Computed values

r2SCAN+rVV10 run on trigonal VMo₂Se₂Te₄ (P3m1), same cell size and shape as HfMo₂Se₂Te₄ finished: N(E) within ~0.2 eV of EF = 0.239 states/eV per atom, degree of spin polarisation around EF = 36.42 %, largest local magnetic moment (spin contribution) = 1.410 Bohr magnetons
HSE06 run on tetragonal Rh₈Ge (I4/mmm), -3% (110) biaxial strain finished: N(E) within ~0.2 eV of EF = 0.942 states/eV per atom